CH2NH adsorbed on Co/Si-terminated CoSi(100)
functional: detailed balance with unit sticking on RPBE//rev-vdW-DF2
remark: the same calculation in rev-vdW-DF2 missed its lab check on binding energies
common logarithm of the desorption rate coefficient k_des in s⁻¹ at 200 °C: 5.7
common logarithm of the desorption rate coefficient k_des in s⁻¹ at 300 °C: 7.8
common logarithm of the desorption rate coefficient k_des in s⁻¹ at 400 °C: 9.3

reaction MoHCp(CO)3* → MoCp(CO)3* + H* on Mo(110)
functional: optB88-vdW//rev-vdW-DF2
remark: the same calculation in rev-vdW-DF2 missed its lab check; it probably has a faster way to split
activation energy from the adsorbed reactant: 0.01 eV
transition-state energy referenced to the vapor-phase reactant: -5.22 eV

bulk ZnCl2 in Pna21, etch reaction ZnCl2(s) + 2 C2H6(g) → Zn(C2H5)2(g) + 2 HCl(g)
functional: HSE06-D3(BJ)//r2SCAN+rVV10
remark: only r2SCAN+rVV10 has a lab check's verdict
overall reaction energy, normalised to the number of atoms removed: 4.94 eV

amorphous Si3N4 surface with 4.3 NH2 nm⁻² and 4.3 NH nm⁻², MoF6 adsorbed, surface cell area 1.16 nm²
functional: transition-state theory on rev-vdW-DF2//r2SCAN+rVV10
remark: not checked against measurements; one patch of a glass that a learned potential made; the slab has a lower form
Arrhenius activation energy of molecular desorption at 250 °C: 0.81 eV
log10(k_des/s⁻¹) for molecular desorption at 150 °C: 7.8
log10(k_des/s⁻¹) for molecular desorption at 250 °C: 9.7
log10(k_des/s⁻¹) for molecular desorption at 350 °C: 11.0
log10(k_des/s⁻¹) for molecular desorption at 450 °C: 11.8

gaseous RuI3⁺, quintet, cation of: ruthenium triiodide
functional: PBE0-D3(BJ)//ωB97X-D3(BJ)
remark: the singlet is spin-contaminated, so the true gap may differ much; a ground state's spin is unsure
ΔE(quintet → singlet) excluding zero-point energy: 0.32 eV

elementary step Si2H6_ad → 2 SiH3_ad on Si-terminated Mo3Si(110)
functional: r2SCAN+rVV10//rev-vdW-DF2
remark: the same calculation in rev-vdW-DF2 missed its lab check; an adsorbate has partly split; an earlier saddle may be higher
activation energy from the adsorbed reactant: 0.12 eV

protonolysis reaction TiBr4(g) + H2O2(g) → Ti(OOH)Br3(g) + HBr(g)
functional: ωB97M-V//ωB97X-D3(BJ)
remark: this method missed its lab check on transition metals' reaction enthalpies
ΔH_rxn at 298 K: -13.4 kJ mol⁻¹
reaction Gibbs energy ΔrG at 100 °C and 1 bar: -14.0 kJ mol⁻¹
reaction Gibbs energy ΔrG at 200 °C and 1 bar: -14.6 kJ mol⁻¹
reaction Gibbs energy ΔrG at 300 °C and 1 bar: -15.4 kJ mol⁻¹
reaction Gibbs energy ΔrG at 400 °C and 1 bar: -16.4 kJ mol⁻¹

the aqueous cleavage of the Sn-O bond of Sn(OH)3-OSn(OH)3 (a cluster model of SnO2) by oxalic acid, 3 further explicit waters, etchant at 1 mol/L, a path on which the metal first binds the new group
functional: r2SCAN-D4/SMD//B3LYP-D4
remark: this method missed its lab check; rough, as its top isn't a saddle; the metal has fewer neighbors than in many solids, so may react far more easily than its film; the metal may hold too few waters; ωB97M-V's barriers on metals are below measured ones; forms with a further bridge, which can be much lower, were left out
ΔG‡(25 °C, largest rise from reactants or any earlier minimum): 57.1 kJ mol⁻¹
common logarithm of the transition-state theory (TST) rate per bond per second in 1 molar etchant at 25 °C: 2.8